With PBEsol+D3, we obtain for Pb substituting for In (next to 3 P and 1 Sb) in Al4AsIn4P4Sb3 (space group R3m) (on 1 of 8 sublattice sites) (remark: doubtful: it includes the strain energy of another functional's geometry) a substitution energy of 1.28 eV.

With DFT-PBE, we obtain for As substituting for Se (next to 2 Ge and 1 Sn) in Ge3SSe3Sn (space group Pm) (on 1 of 12 sublattice sites) (remark: doubtful: it includes the strain energy of another functional's geometry) a substitution energy of 1.41 eV.

With PET-OMat-S (machine-learned potential), we obtain for Ga substituting for Si (3-fold site) in CGeSi2 (space group P3m1) (on 1 of 18 sublattice sites) a substitution energy of -0.84 eV.

Calculations on Sn substituting for Al (site 1 of 2) in Al2B3N5 (space group Cm) (on 1 of 6 sublattice sites) with DFT-PBEsol (remark: doubtful) yield a substitution energy of 6.57 eV.

Calculations on Pb substituting for In in AuAg9In2 (space group P4/mmm) (1 in 4) with AM05 (remark: doubtful: it includes the strain energy of another functional's geometry) yield a substitution energy of 0.82 eV.

Calculations on H substituting for F in AlCs3F6 (space group Fm-3m) (on 1 of 24 sublattice sites) with SevenNet-0 (machine-learned potential) yield a substitution energy of 4.87 eV.

With MACE-MPA-0 (machine-learned potential), we obtain for O substituting for N (next to 1 Si) in N2SiZn (space group R3m) (on 1 of 14 sublattice sites) a substitution energy of -2.71 eV.

With DFT-r2SCAN, we obtain for Ge substituting for B in Al5BN6 (space group R3) (on 1 of 4 sublattice sites) a substitution energy of 3.26 eV.